Simulation summary

With r²SCAN-L, we obtain for Ni substituting for Cu in TiCu2Al [Fm-3m] (1 in 16) (remark: doubtful: it includes the strain energy of another functional's geometry) an energy of substitution of -0.8 eV. Calculations on Ba₃SrBi₂S [Immm] with SOGGA (remark: doubtful) yield a direction-averaged hole mass mh (harmonic mean) of 0.419 m_0. With PBEsol, we obtain for a (110) slab of SrTiF₆ [Fm3̄m] (9.1 Å thick film) a conduction band minimum below the vacuum level of 4.8 eV. Calculations on a (010) slab of YPt₂In [P2₁/m] (8.7 Å thick film) with r²SCAN+SOC (remark: doubtful: it includes the strain energy of another functional's geometry) yield a surface energy per unit area of 1.4 J m⁻². Calculations on a (010) slab of Ba₂SnBi₂ [Immm] (11.1 Å thick film) with HSE06 yield an E_vac − EF of 3.6 eV. With r²SCAN+SOC, we obtain for germanium substituting for silicon (4-fold site) in Y₂Ni₄AlSi₃ [C222] (1/9 substitution) (remark: doubtful: it includes the strain energy of another functional's geometry) an energy of substitution of 0.3 eV. Calculations on Cd₂₅Fe₂S₂₇ [R3m] (two widely spaced dopants) with optPBE-vdW (remark: doubtful: the moment doesn't fit the electron count, so bands are partly filled on this k-mesh) yield a total spin magnetic moment of the cell of 8.751 μB and a largest local magnetic moment (spin contribution) of 3.495 μB. With SOGGA, we obtain for a (100) slab of AgSn₄Sb₅ [I4/mmm] (8.5 Å thick film) an E_vac − EF of 4.4 eV. With HSE06, we obtain for strontium substituting for indium in CuInTe₂ [I4̄2d] (1/8 substitution) (remark: doubtful) an energy of substitution of -0.8 eV. Calculations on a neutral native chromium interstitial in TlCrC₂O₆ [R3̄] (supercell of 30 atoms) with vdW-DF-C09 yield a calculated maximum gap around the Fermi energy of 0.526 eV and a calculated occupied-unoccupied gap of 0.526 eV. Calculations on CoNi₂Cu₅ [R3m] with PET-OMat-S (machine-learned potential) yield an atomic volume of 11 Å³ per atom. Calculations on the (110) surface of Ba5AgZn4 [P4/mmm] (5.7 Å film) with HISS yield a calculated electronic band gap of 0.0 eV. With r2SCAN, we obtain for the (101) surface of HfTa5Mo4 [P4/mmm] (9.5 Å film) an average nearest-neighbour interatomic distance of 2.682 angstrom, a separation of the film's two opposite outermost atomic planes of 8.621 angstrom and a minimum atomic pair distance r_min of 2.527 angstrom. Calculations on the (110) surface of SrRhAuGa2 [P4/nmm] (4.4 Å film) with HSE06 yield an E_vac − EF of 3.8 eV. Calculations on a (010) slab of Hf₂TiMoN₂ [Amm2] (3.7 Å thick film) with TM yield an E_vac − EF of 3.9 eV. With r²SCAN+rVV10, we obtain for a neutral germanium vacancy in Sc₃Ag₄Ge₂ [P31m] (pure-element reservoirs, 27-atom supercell) (remark: doubtful: it includes the strain energy of another functional's geometry) a formation enthalpy of 2.6 eV.